Formula, System, Theory, Remark, Minimum principal component of the elastic dipole tensor for q = 0 (positive = expansive) [eV], Median of the three elastic dipole tensor eigenvalues for the defect with charge 0 (positive when the crystal tends to expand) [eV], Largest principal value of the elastic dipole tensor in charge state 0 (positive for lattice expansion) [eV]
sinoite (disilicon dinitride oxide), "silicon–oxygen divacancy (V_Si–V_O), in its lowest form at each charge", DFT-r2SCAN, the spin is unsure; the supercell may bias an open shell's anisotropy; not checked against measurements, -1.2, 3.0, 3.9